PBEsol on HSE06 geometries predicts that a nitrogen–aluminum divacancy (V_N–V_Al) in aluminium nitride (AlN) (q = +1, S = 1/2, approximately C1 symmetry) has a total spin population on the Al atoms of 0.03 electrons and a total spin population on the N atoms of 0.97 electrons. RPBE//r2SCAN+rVV10 gives the reaction Et2S → C4H9S* + H* (by C-H scission; Et2S = diethyl sulfide) on pristine Mo(110) (1.12 nm² of surface per supercell) (remark: r2SCAN+rVV10 missed its lab check on barriers) an activation barrier from the adsorbed state of 0.81 eV and an apparent activation energy relative to the separated reactants of -0.16 eV.